Calculations on NiAgF4 (No. 65) with r²SCAN (remark: doubtful: the cells may be in different spin or electronic states, so their differences needn't come from the stated change) yield a calculated electronic band gap of 0.0 eV.